DFT results

Calculations on Zn₄HfLa₂Ca (space group R3̄m) (+2% axial strain along [0001] at fixed cross-section) with DFT (PBE) yield a density of states within about 0.2 eV of the Fermi energy of 0.981 states/eV per atom, a strain-induced change in total energy of 2.798 meV/atom and an axial stress under uniaxial loading (tensile positive) of 1.808 GPa.
With DFT (PBEsol), we obtain for a two-dimensional crystal of PdTa₂S₆ (+1.5% in-plane biaxial strain) a density of states within about 0.2 eV of the Fermi energy of 0.146 states/eV per atom, a strain-induced change in total energy of 4.809 meV/atom and a mean in-plane stress (σxx + σyy)/2 (negative in compression) of 1.628 N/m.
With rev-vdW-DF2, we obtain for Ag₂Te (space group Cmce) a density of states within about 0.2 eV of the Fermi energy of 0.106 states/eV per atom.
With DFT (r2SCAN), we obtain for SnAg₂Au (space group P6̄m2) a density of states within about 0.2 eV of the Fermi energy of 0.401 states/eV per atom and an average electron speed at the Fermi level of 10.20 10⁵ m/s.
With PBE+U, we obtain for Cu₃BeO₄ (space group P3m1) a density of states within about 0.2 eV of the Fermi energy of 0.712 states/eV per atom and a maximum local spin moment of 0.001 Bohr magnetons.
Calculations on Y4PTe3 (space group Pm-3m) with DFT (PBE) (remark: doubtful) yield a density of states within about 0.2 eV of the Fermi energy of 0.452 states/eV per atom.
With DFT (PBE), we obtain for Zr₂Hf₃C₂N₃ (space group Cm) a density of states within about 0.2 eV of the Fermi energy of 0.238 states/eV per atom.
With DFT-LDA, we obtain for CaF2-type NiSi₂ ((110) plane strained biaxially by -1.6%) a density of states within about 0.2 eV of the Fermi energy of 0.292 states/eV per atom, an average electron speed at the Fermi level of 6.331 10⁵ m/s and a strain-induced change in total energy of 5.790 meV/atom.
With DFT (PBEsol), we obtain for a two-dimensional crystal of ordered Zr₀.₅Ti₀.₅PBr (remark: doubtful) a density of states within about 0.2 eV of the Fermi energy of 0.334 states/eV per atom.
In experiments on Ag (Fm-3m), the shear modulus is 30.3 GPa (293 K, isotropic aggregate), the Young's modulus is 83 GPa (bulk reference value), the C11 is 124 GPa (fcc, 298 K) and the C12 is 90 GPa (fcc, single crystal). Calculations on Ag (space group Fm3̄m) with optB88-vdW yield a density of states within about 0.2 eV of the Fermi energy of 0.265 states/eV per atom, an average electron speed at the Fermi level of 14.38 10⁵ m/s, a Voigt–Reuss–Hill shear modulus of 27.83 GPa, an aggregate Young's modulus Y (VRH) of 76.95 GPa, a single-crystal elastic constant C11 of 124.7 GPa and a single-crystal elastic constant C12 of 101.5 GPa.
Calculations on TiCoNiSi3 (space group R3m) with revPBE yield a density of states within about 0.2 eV of the Fermi energy of 0.461 states/eV per atom.
With DFT (PBE), we obtain for Au (space group Fm-3m) a density of states within about 0.2 eV of the Fermi energy of 0.282 states/eV per atom and an average electron speed at the Fermi level of 13.45 10⁵ m/s.
Calculations on Ni₃Pt₃FeMn (space group P4̄m2) with r2SCAN+rVV10 yield a density of states within about 0.2 eV of the Fermi energy of 0.462 states/eV per atom, a spin polarization around the Fermi energy of -35.08 % and a maximum local spin moment of 3.780 Bohr magnetons.
Calculations on ScAlSiO (space group R-3m) with DFT-LDA yield a density of states within about 0.2 eV of the Fermi energy of 0.130 states/eV per atom.
Calculations on Sn3Ge5 (space group Pm) (+0.5% biaxial strain in the (001) plane) with RPBE yield a density of states within about 0.2 eV of the Fermi energy of 0.140 states/eV per atom, a strain-induced change in total energy of 0.410 meV/atom and a mean in-plane stress σ∥ (positive = tensile) of 0.447 GPa.
Calculations on MoNbTa (space group P3m1) with optB88-vdW yield a density of states within about 0.2 eV of the Fermi energy of 0.924 states/eV per atom and an average electron speed at the Fermi level of 4.951 10⁵ m/s.